Calculated properties

r2SCAN+rVV10 predicts that Sr₂Pd₂Bi (C2/c) has a states at Fermi level with spin-orbit coupling of 0.40 per eV per atom.

r2SCAN+U predicts that TlNiCo3O8 (C2/m) has a shear modulus of 55.4 GPa, a Young's modulus of 141 GPa, a Poisson ratio of 0.27, a density of 6.24 g/cm³, a hydrostatic bulk modulus of 95.1 GPa and a universal anisotropy index of 2.6.

r2SCAN gives BaCu₃F₉ (Amm2) a nearest neighbours (Cu–F) of 1.88 Å and a nearest neighbours (Ba–F) of 2.69 Å.

r2SCAN gives Hf2TaZn6 (P6/mmm) an interband ε2 (3 eV) of 13 and an interband ε2 (5 eV) of 14.

r2SCAN predicts that TaCrFe4 (P-3m1) has a mean Bader charge (Ta) of 0.85 e, a mean Bader charge (Cr) of 0.61 e and a mean Bader charge (Fe) of -0.37 e.

r2SCAN predicts that La₁₂Al₇Si (I4/mcm) has a magnetisation of 0.013 T and a spin polarisation at Fermi level of 9 %.

r2SCAN predicts that MgZrIr₄Zn₂ (P4/mmm) has a colour CIELAB (L*) of 79, a colour CIELAB (a*) of -9, a colour CIELAB (b*) of 5 and a colour CIELAB (C*) of 10.

r2SCAN gives Zr₄N (Cmce) a states at the Fermi level per eV per atom of its element (Zr 4d) of 0.58 and a states at the Fermi level per eV per atom of its element (N 2p) of 0.062.